Simulation summary

Compound, Case, Functional, Remark, "E_ads per H atom (reference ½ H2 gas, exothermic < 0) [eV]"
layer of atomic H on the ferromagnetic Ni(111) surface, 14.7 H atoms per nm², BEEF-vdW on rescaled rev-vdW-DF2 geometries, the same calculation in rev-vdW-DF2 missed its lab check on pure metals, -0.33